{"formula": "a-InGaZnO4 (cooling rate 270 K/ps)", "case": "Ga atom (bonded to 4 O; 3.35 Å from the defect) at interstitial H (charge -1; as a hydroxyl; nearest metals Ga at 2.6 Å, Zn at 2.6 Å, Ga at 2.7 Å, Zn at 2.7 Å and In at 3.0 Å)", "xc": "r2SCAN meta-GGA", "remark": "such values missed their lab check; a learned potential made the glass; it may ionize in a larger cell; metals trap two of the electrons, and in HSE06 such forms are almost never as stable as charge +1; includes a lasting rearrangement of the glass", "⁷¹Ga C_Q [MHz]": 13.0, "EFG tensor asymmetry": 0.61}
{"formula": "amorphous InGaZnO_x (In/Ga/Zn molar ratio 1/2/1)", "case": "Ga atom (bonded to 5 O; to 4 O without the defect; 2.21 Å from the defect) at interstitial H (charge -1; as H on metal; nearest metals Zn at 1.6 Å, In at 2.2 Å, Ga at 2.2 Å, Ga at 3.3 Å and Zn at 3.6 Å)", "xc": "LAK on r2SCAN geometries", "remark": "such values missed their lab check; a learned potential made the glass; usually not the lowest form at this charge; includes a lasting rearrangement of the glass", "⁷¹Ga C_Q [MHz]": -22.7}
{"formula": "amorphous InGaZnO_x (In/Ga/Zn molar ratio 10/1/1)", "case": "Ga atom (bonded to 4 O; to 5 O without the defect; 3.80 Å from the defect) at interstitial H (charge +1; as a hydroxyl; nearest metals Zn at 2.4 Å, In at 2.6 Å, Ga at 2.6 Å, In at 2.7 Å and In at 2.8 Å)", "xc": "HSE06 on r2SCAN geometries", "remark": "such values missed their lab check; a learned potential made the glass", "⁷¹Ga C_Q [MHz]": 21.2}
{"formula": "amorphous InGaZnO_x (In/Ga/Zn molar ratio 3/2/1)", "case": "Ga atom (bonded to 4 O; 2.64 Å from the defect) at interstitial H (charge -1; as a hydroxyl; nearest metals Zn at 2.3 Å, In at 2.5 Å, Ga at 2.6 Å, In at 2.8 Å and In at 3.4 Å)", "xc": "LAK on r2SCAN geometries", "remark": "such values missed their lab check; a learned potential made the glass; it may ionize in a larger cell; metals trap two of the electrons, and in HSE06 such forms are almost never as stable as charge +1", "⁷¹Ga C_Q [MHz]": 8.2}
{"formula": "amorphous In-Ga-Zn oxide (In:Ga:Zn = 3:1:2)", "case": "Ga atom (bonded to 4 O; 3.79 Å from the defect) at interstitial H (charge -1; as H on metal; nearest metals Zn at 1.7 Å, Zn at 1.7 Å, In at 3.0 Å, In at 3.2 Å and Ga at 3.3 Å)", "xc": "LAK on r2SCAN geometries", "remark": "such values missed their lab check; a learned potential made the glass; the structure isn't a minimum in HSE06; usually not the lowest form at this charge; includes a lasting rearrangement of the glass", "⁷¹Ga C_Q [MHz]": -13.3}
{"formula": "amorphous Ga2O3", "case": "Ga atom (with a share of the trapped electrons; neighbours O at 1.90, 1.96 and 1.99 Å; nearest metal Ga at 2.49 Å; 1.62 Å from the defect) at an O vacancy (charge 0; the missing O was bonded to 3 Ga; nearest metals Ga at 1.6 Å, Ga at 1.6 Å, Ga at 3.0 Å, Ga at 3.1 Å and Ga at 3.8 Å)", "xc": "LAK on r2SCAN geometries", "remark": "such values missed their lab check; a learned potential made the glass", "⁷¹Ga C_Q [MHz]": -25.9, "EFG tensor asymmetry": 0.28}
{"formula": "amorphous InGaZnO_x (In/Ga/Zn molar ratio 1/3/2)", "case": "Ga atom (bonded to 6 O at 1.91 to 2.34 Å), pristine, quenched model 1", "xc": "r2SCAN with semicore states", "remark": "such values missed their lab check; a learned potential made the glass", "⁷¹Ga C_Q [MHz]": 20.6}
{"formula": "amorphous In-Ga oxide (In:Ga = 1:1)", "case": "Ga atom (bonded to 4 O; 2.85 Å from the defect) at an O vacancy (charge +2; the missing O was bonded to 1 In and 2 Ga; nearest metals Ga at 1.8 Å, In at 2.3 Å, Ga at 2.7 Å, Ga at 2.8 Å and In at 3.2 Å)", "xc": "r2SCAN meta-GGA", "remark": "such values missed their lab check; a learned potential made the glass; includes a lasting rearrangement of the glass", "⁷¹Ga C_Q [MHz]": -16.0, "EFG tensor asymmetry": 0.65}